crystal & case & theory & remark & shortest C···C separation across the vacancy, charge state 0 [Å] & maximum on-site spin moment from Hirshfeld partitioning, on C, charge state 0 [μB] \\
\hline
V_Si near the interface of SiO₂ on the 4H polytype of SiC, (11-20) face & 0.7 Å into 4H-SiC from interface 2, site bonded to 3 C + 1 O & HSE & one site in one model; the defect moves or rebonds away from this site; its rebonding leaves an atom further out short of a bond; a broken-symmetry spin state & 1.63 & 0.62 \\